First-principles data

[LDA] CdHg3ZnS5 (R3m), at 0.5 GPa: volume = 23.2 Å³ per atom
[LDA+SOC] TiNiIrSn (I-4m2): net moment = 0.19 μB per atom
[HSE06] Ni3InN (Pm-3m): density of states within about 0.2 eV of the Fermi level = 0.170 states/eV per atom
[HSE06] Sc4PAsBi2 (P2/m), at 1.5 GPa: computed band gap = 0.00 eV
[r²SCAN+D3(BJ)-ATM+SOC] YAlCl6 (C2) (remark: doubtful): hole mass (harmonic mean over directions) = 1.976 m_e
[revTPSS] ZrSiC2 (P3m1), 2.5 GPa: volume = 13.1 Å³ per atom
[HSE06] Cd2TiSe2S2 (Fmm2): computed smallest direct gap = 2.612 eV
[r²SCAN+rVV10] Pb4SO3 (Pm): energy of formation = -0.98 eV per atom
[PBEsol] TaVC (P31m): volume = 12.1 Å³ per atom
[MACE-MPA-0 (machine-learned potential)] Cd4Zn3S6Se (R3m), at 3 GPa: volume = 22.9 Å³ per atom
[vdW-DF-cx] LaY3Sb2Se2 (Pm): density of states within about 0.2 eV of the Fermi level = 0.406 states/eV per atom
[PBEsol] CaMg2S3 (Immm) (remark: without LO-TO splitting): top optical phonon = 328 cm⁻¹